## CaPdBN (space group P4/nmm), (100) surface, 9.3 Å film
DFT (PBEsol) results
IP: 2.98 eV

## ordered Hf0.5Zr0.25Ti0.25N(11-20) surface (space group P3m1, trigonal), 7.7 Å film
hybrid DFT (HSE06) results
remark: doubtful: it includes the strain energy of another functional's geometry
γ_surf: 2.56 J/m²

## Mg3Y3Cu2Ga(10-10) surface (space group P-62m, hexagonal), 12.9 Å film
DFT (r2SCAN) results
work function φ: 3.15 eV

## La2Ta2O5Se2(101) surface (space group I4/mmm, tetragonal), 12.0 Å film
DFT (r2SCAN) results
average distance from each atom to its closest neighbor: 2.212 Å
film thickness measured between the outermost atomic centers: 10.93 Å
shortest interatomic contact: 1.882 Å

## TiCr2 (space group Fd-3m, cubic), Lu_Ti, 1 in 8
DFT-LDA results
density of states within about 0.4 eV of the Fermi energy: 0.810 states/eV per atom

## HfZrTiPtAu2Al3 (space group Pm, monoclinic)
DFT (r2SCAN) results
theoretical density: 10.41 g/cm³
average distance from each atom to its closest neighbor: 2.627 Å
lattice constant a: 6.650 Å
b lattice parameter: 4.059 Å
lattice constant c: 6.689 Å
interaxial angle β in the conventional cell: 119.3 deg

## MgScPtAu(110) surface (space group F-43m, cubic), 9.2 Å film
DFT (PBEsol) results
work function φ: 3.95 eV

## AgCuNiSn(010) surface (space group P21/m, monoclinic), 6.5 Å film
MACE-MPA-0 (machine-learned potential) results
γ_surf: 0.84 J/m²

## Nb2Si (space group I4/mcm, tetragonal)
hybrid DFT (HSE06) results
remark: doubtful: it includes the strain energy of another functional's geometry
formation energy from the elements: -0.70 eV atom⁻¹

## MgSc4AgZn2 (space group R-3m, rhombohedral), Hg_Ag, 25% Hg
DFT (r2SCAN) results
density of states within about 0.4 eV of the Fermi energy: 0.774 states/eV per atom

## YZn6Ga2 (space group P4/mmm, tetragonal), V_Y^{×}, 36-atom cell
DFT (PBEsol) results
remark: doubtful
density of states within about 0.4 eV of the Fermi energy: 0.271 states/eV per atom

## Pd3ZnIn2 (space group P4/mmm, tetragonal)
DFT (r2SCAN) results
computed band gap: 0.00 eV